We ran LAK on r2SCAN geometries on a Ga atom (bonded to 4 O; to 5 O without the defect; 3.92 Å from the defect) at interstitial H (charge -1; as a hydroxyl; nearest metals Ga at 2.4 Å, In at 2.6 Å, In at 2.7 Å, In at 2.8 Å and In at 2.9 Å) in amorphous In-Ga oxide (In:Ga = 3:1) (remark: such values missed their lab check; a learned potential made the glass; metals trap two of the electrons, and in HSE06 such forms are almost never as stable as charge +1; includes a lasting rearrangement of the glass; the sign means little, as η is near 1) and found that its ⁷¹Ga quadrupole coupling C_Q (eQV_zz/h) is 19.6 MHz.
We ran HSE06 on Mn on Al's site in wurtzite AlN in P63mc (charge +1, spin 3/2, about Cs symmetry, nucleus: Al with 4 N at 1.87 to 1.94 Å, 3.13 Å from the atom with the most spin) (remark: the isotropic part lacks core polarization) and found that its ²⁷Al Fermi contact coupling A_iso is 4.73 MHz and its ²⁷Al dipolar hyperfine coupling b (A_∥ = a_iso + 2b) is 0.82 MHz.
We ran harmonic transition-state theory on RPBE//rev-vdW-DF2 on cleavage of oxygen from surface-bound MoOBr, with MoBr and O both staying adsorbed, on Mo₅Si₃(110) terminated by silicon (remark: the saddle has no imaginary mode on a rigid slab) and found that its log10(k_f/s⁻¹) at 200 °C is 12.4, its log10(k_f/s⁻¹) at 300 °C is 12.5, its log10(k_f/s⁻¹) at 400 °C is 12.6 and its log10 of the reverse rate coefficient in s⁻¹ per surface site at 300 °C, for unit coverages of the reacting species is 11.7.
We ran rev-vdW-DF2 on the band of the symmetric Ga-Cl stretch of Cl bonded to Ga (mixed with the Si-Ga stretch of Ga bonded to two Cl and Si; motion of the slab's own bonds; one mode per cell) at the reacting site after the step GaCl3(g) → GaCl2* + Cl* (at two bonded surface atoms (bare Si and bare Si)) on otherwise H-saturated Si(110) surface (A_cell = 1.3 nm²) (remark: the product may have lower forms) and found that its average interatomic distance in the bonds that stretch is 2.161 angstrom.
We ran RPBE//rev-vdW-DF2 on CHCHCHCHCH(ads) → CHCHCCHCH(ads) + H(ads) on CoSi₂(110) with mixed Co/Si termination (remark: not checked against measurements) and found that its reaction energy E_rxn, non-interacting separate adsorbates is -0.50 eV.
We ran rev-vdW-DF2 on r2SCAN+rVV10 geometries on the reaction Hf-O + H2 → Hf-H + H-O of one molecule with one Hf-O bond in amorphous-phase HfAl₂O₅ (at one representative 2.11 Å Hf–O bond, attacked Hf coordinated by 8 O, leaving O by 2 Al and 1 Hf at 106° and 113° to that bond) (remark: not checked against measurements; a learned potential made the glass; other bonds change too; the search is unsure in glasses with a metal) and found that its pre-reaction complex (PRC) formation energy from the free gas molecule and the empty glass host is 1.63 eV.
We ran r2SCAN on cubic SiC (silicon carbide) in F4̄3m (constant hydrostatic P = 4 GPa, tension ∥ [100], other σ_ij relaxed, σ and ε referenced to the state under P alone) and found that its transverse strain perpendicular to the loading direction and to [010] at 30% tensile strain is -2.1 %, its transverse strain perpendicular to the loading direction and to [010] at 32.5% tensile strain is -1.9 %, its transverse strain perpendicular to the loading direction and to [010] at 35% tensile strain is -2.0 %, its transverse strain perpendicular to the loading direction and to [010] at 37.5% tensile strain is -2.1 % and its transverse strain perpendicular to the loading direction and to [010] at 40% tensile strain is -2.6 %.
We ran rev-vdW-DF2 on an ordered monolayer of the carboxylic acid C5H10O2 (R-COOH → RCOO* + ½ H2, R = butyl) on bare Ni(111) (4.81 molecules per nm², 1 per cell) (remark: this kind of calculation missed its lab check; such tilts were far too large) and found that its tail-group tilt (from surface normal) is 37 degrees.
We ran r2SCAN on HSE06 geometries on C on the O site adjacent to Zr on the Hf site in m-hafnium oxide (charge +3, spin 1/2, on the O site with 3 Hf at a mean 2.08 Å, about C1 symmetry, nucleus: Hf with 6 O at 2.03 to 2.28 Å and 1 C at 2.45 Å, 2.45 Å from the atom with the most spin) (remark: the isotropic part lacks core polarization) and found that its Hf-177 isotropic HFCC is 54.8 MHz and its dipolar ¹⁷⁷Hf hyperfine coupling constant T (A∥ = a_iso + 2T) is 6.35 MHz.
When a selenium vacancy close to the a-Al₂O₃/ML-WSe₂ interface (z = 1.6 Å into the ML WSe₂ from interface 1, site with 3 W nearest neighbours) is calculated with r2SCAN+rVV10 (remark: one site in one model; includes a wider rearrangement of the stack; the same calculation in HSE06 missed its lab check), the energy separation from the monolayer WSe₂ VBM up to the (0/-1) transition level is 1.07 eV.
When P on Si's site with added H near the interface of SiO2 on the polar faces of 4H-SiC (0.8 Å into the 4H-SiC from interface 1, the Si face, (0001), of 4H-SiC against SiO2) is calculated with HSE06 (remark: one site in one model), the net spin moment, q = +2 is 0.00 μ_B.
When the band of the antisymmetric Al-C stretch of CH3 bonded to Al (the lower in wavenumber of 2 such; 2 modes per cell) at the reacting site after the step O-SiMe3* + Al2Me6 → O-Al2Me5* + SiMe4 (earlier: SiMe3(NMe2) binds at O-H and loses NMe2 as HNMe2) on hydroxyl-terminated α-Al₂O₃(0001) (15.3 μ-OH/nm²) (A_cell = 1.4 nm²) is calculated with PBEsol (remark: the product may have lower forms), the average interatomic distance in the bonds that stretch is 2.008 angstrom.